DFT results

Compound  Space group  Theory  Bulk resistivity times mean free path along the axis where the product is largest [×10⁻¹⁶ Ω m²]
intermetallic ScMnPd2  P4/mmm  r2SCAN meta-GGA  16.3
intermetallic Pt6Cu5Al  Cmmm  r2SCAN meta-GGA  11.3
intermetallic Sc3MgPd2  P4/mmm  r2SCAN meta-GGA  19.5
intermetallic Sr3Ag3Sn8  C2/m  r2SCAN meta-GGA  78.8
LaNi2Si  Cmcm  r2SCAN meta-GGA  20.2
BaN2 (barium nitride)  I4/mmm  r2SCAN meta-GGA  428
intermetallic Ta3Mo2Pt  P4/mmm  r2SCAN meta-GGA  12.5
intermetallic Mg6RhAg3  P21/m  r2SCAN meta-GGA  15.8